Calculated properties

Compound, Case, Functional, Remark, ⁷¹Ga quadrupolar coupling constant C_Q [MHz]
low-density amorphous InGaZnO4 (4.75 g/cm³), "Ga atom (bonded to 4 O; 3.32 Å from the defect) at an O vacancy (charge +2; the missing O was bonded to 3 In; nearest metals In at 2.2 Å, In at 2.3 Å, In at 2.6 Å, Ga at 3.3 Å and Zn at 3.7 Å)", LAK on r²SCAN geometries, such values missed their lab check; a learned potential made the glass; includes a lasting rearrangement of the glass, -10.1